DFT results

## Fe7Ir [Im-3m, cubic]
r2SCAN results
CIELAB lightness L*: 79
CIE 1976 a* coordinate: 0.00
CIELAB b*: 2
colour coordinate C* (CIELAB): 2

## C16H18O2S [P2_1, monoclinic]
r²SCAN+rVV10 results
zz component of the S electric-field-gradient tensor in its principal axis system: -26.2 ×10²¹ V/m²
(V_xx − V_yy)/V_zz at the S site: 0.62
abs(C_Q) for S: 43.9 MHz
highest-frequency S NQR line: 23.3 MHz

## YMnCrO5 [P2_1/c, monoclinic]
r²SCAN+U results
zz component of the Y electric-field-gradient tensor in its principal axis system: 4.68 ×10²¹ V/m²
(V_xx − V_yy)/V_zz at the Y site: 0.34
zz component of the Mn electric-field-gradient tensor in its principal axis system: 1.79 ×10²¹ V/m²
(V_xx − V_yy)/V_zz at the Mn site: 0.97
abs(C_Q) for Mn: 14.3 MHz
highest-frequency Mn NQR line: 3.79 MHz

## Hf2Zn3 [Cmcm, orthorhombic]
r2SCAN results
hyperbolic bandwidth: 0.00 eV
average interband contribution to Im(ε) in the 800–2500 nm range: 29

## Sc4Sb2TeSe [P2/m, monoclinic]
r2SCAN results
PDOS(E_F) of scandium 3d orbitals per eV per atom of Sc: 0.86
PDOS(E_F) of antimony 5s orbitals per eV per atom of Sb: 0.004
PDOS(E_F) of antimony 5p orbitals per eV per atom of Sb: 0.081
PDOS(E_F) of tellurium 5s orbitals per eV per atom of Te: 0.005
PDOS(E_F) of tellurium 5p orbitals per eV per atom of Te: 0.070
PDOS(E_F) of selenium 4p orbitals per eV per atom of Se: 0.055

## Sc4AsTe3 [Cmmm]
r2SCAN results
product of resistivity and electron mean free path along the least favourable axis: 31.7 ×10⁻¹⁶ Ω m²

## Y2Au2Si3 [Cmcm, orthorhombic]
r2SCAN results
C_abs/V of a small sphere in water (400–700 nm): 13 μm²/μm³
C_abs/V of a small sphere in water (700–1350 nm): 4.7 μm²/μm³

## K3Pb2USe6 [C2/m]
r²SCAN+rVV10 results
a-axis hole effective mass: 0.73 m₀
hole effective mass along b: 0.77 m₀

## Pt6Cu5P [C2/m, monoclinic]
r2SCAN results
N(E_F) including spin-orbit coupling: 0.37 per eV per atom
binding energy per atom relative to free atoms (SOC included): 4.68 eV atom⁻¹

## BaLa2YRu [P4/mmm, tetragonal]
r2SCAN results
bare intraband plasma frequency ħω_p: 2.81 eV
lowest bulk plasmon energy: 9.87 eV
solar absorptance of an opaque sample: 43 %
visible light transmission (VLT) through a 10 nm film: 24 %
hyperbolic bandwidth: 0.00 eV
average interband contribution to Im(ε) in the 800–2500 nm range: 31

## C11H18N2Sn [P-1]
r²SCAN+rVV10 shifted to the HSE06 gap results
index of refraction at 589 nm along a principal axis tilted 51° from b: 1.65
refractive index at 35° from [001] at a wavelength of 589 nm: 1.85
index of refraction at 589 nm along a principal axis tilted 46° from b: 1.96

## Ru3PtGa4 [Pmmm]
r2SCAN results
ε_1 at 633 nm: 6.2
ε_2 at 633 nm: 13

## Cs2ZrGe2O7 [C2/c, monoclinic]
r2SCAN results
splitting of the top two valence bands: 0.00 eV

## Mg3FeAl8Si10O36 [C2, monoclinic]
r²SCAN+U results
Bader volume averaged over Mg sites: 4.8 Å^3
Bader volume averaged over Fe sites: 10.6 Å^3
Bader volume averaged over Al sites: 3.5 Å^3
Bader volume averaged over Si sites: 2.7 Å^3
Bader volume averaged over O sites: 17.4 Å^3

## Mg3Rh2Pt [Cmmm, orthorhombic]
r2SCAN results
free-carrier plasma frequency: 6.14 eV
square root of the mean-square Fermi velocity: 7.56 ×10⁵ m/s
product of resistivity and mean free path: 10.4 ×10⁻¹⁶ Ω m²
minimum plasma frequency: 5.99 eV
largest principal value of ω_p: 6.36 eV
ρλ product along the best axis: 9.98 ×10⁻¹⁶ Ω m²

## VSe4I [C2/c, monoclinic]
r²SCAN+rVV10 results
net magnetization: 0.02 μB/atom

## TiAgZn [P4/nmm]
r2SCAN results
reflectivity (450 nm): 53 %
reflectivity (550 nm): 64 %
reflectivity (633 nm): 64 %
reflectivity (650 nm): 64 %

## Sr3InGa [Cmcm, orthorhombic]
r2SCAN results
remark: metallic, and in good metals electrons carry most of the heat
B/G ratio: 1.36
compressional wave velocity: 3.32 km s⁻¹
shear wave velocity: 2.02 km s⁻¹
Debye-averaged speed of sound: 2.23 km s⁻¹
θ_D: 201 K
minimum lattice contribution to the thermal conductivity: 0.37 W/(m K)

## Gd2WO6 [P2/c, monoclinic]
r2SCAN results
Bader volume averaged over Gd sites: 14.0 Å^3
Bader volume averaged over W sites: 9.0 Å^3
Bader volume averaged over O sites: 13.1 Å^3

## LaRhGa11 [C2/m, monoclinic]
r2SCAN results
enthalpy of formation: -0.24 eV atom⁻¹

## H14SiC4N2F6 [P-1, triclinic]
r²SCAN+rVV10 results
hole eff. mass (5° from a): 5.8 m₀
m_h* at 15° from [01−1]: 8.1 m₀
m_h* at 21° from [1−1−1]: 14 m₀

## layered LiFeO2 [R-3m]
r²SCAN+U results
in-plane (ab) electron effective mass: 1.4 m₀

## Ca2YNpN4 [P2/m, monoclinic]
r2SCAN results
neptunium site moment: 1.89 μB

## Ac4Co3FeO12 [P-1, triclinic]
r²SCAN+U results
fully spin-polarised energy range at the top of the valence band: 0.28 eV
energy of the other spin channel's band edge above the conduction band minimum: 0.99 eV

## LiTl2AcCl6 [P21/c]
r²SCAN+rVV10 results
6s orbital population per Tl atom (occupied states): 1.9
VBM-referenced center of mass of the occupied Tl 6s partial DOS: -2.73 eV
6p orbital population per Tl atom (occupied states): 0.7
6d orbital population per Ac atom (occupied states): 1.6
5f orbital population per Ac atom (occupied states): 0.5
VBM-referenced center of mass of the occupied Ac 5f partial DOS: -1.55 eV

## Y4CBi2 [I4/mmm, tetragonal]
r²SCAN+rVV10 results
average interband contribution to Im(ε) in the 800–2500 nm range: 19

## Ba2PdAgAl6 [R-3m, rhombohedral]
r2SCAN results
product of resistivity and electron mean free path along the least favourable axis: 34.7 ×10⁻¹⁶ Ω m²

## W2Ni3Si [Amm2, orthorhombic]
r2SCAN results
DOS at E_F: 0.66 per eV per atom

## AuGa2Se4 [P-42m, tetragonal]
r²SCAN+rVV10 results
bare intraband plasma frequency ħω_p: 2.66 eV
minimum Drude plasma frequency over polarization directions: 1.22 eV
lowest bulk plasmon energy: 16.26 eV
solar absorptance of an opaque sample: 72 %
visible light transmission (VLT) through a 10 nm film: 73 %
hyperbolic bandwidth: 0.43 eV

## Y5Ga3 [C2/m, monoclinic]
r2SCAN results
free-carrier plasma frequency: 1.44 eV
square root of the mean-square Fermi velocity: 1.72 ×10⁵ m/s
product of resistivity and mean free path: 45.3 ×10⁻¹⁶ Ω m²
minimum plasma frequency: 1.01 eV
largest principal value of ω_p: 1.96 eV
ρλ product along the best axis: 26.3 ×10⁻¹⁶ Ω m²

## MnFeSi4 [P4/mmm, tetragonal]
r2SCAN results
average Mn Bader charge: -0.14 e
average Fe Bader charge: -0.52 e
average Si Bader charge: 0.17 e

## KNaZrF6 [P-31c]
r2SCAN results
3p orbital population per K atom (occupied states): 6.0
VBM-referenced center of mass of the occupied K 3p partial DOS: -8.48 eV
4d orbital population per Zr atom (occupied states): 1.5
VBM-referenced center of mass of the occupied Zr 4d partial DOS: -1.85 eV
2p orbital population per F atom (occupied states): 5.6
VBM-referenced center of mass of the occupied F 2p partial DOS: -0.80 eV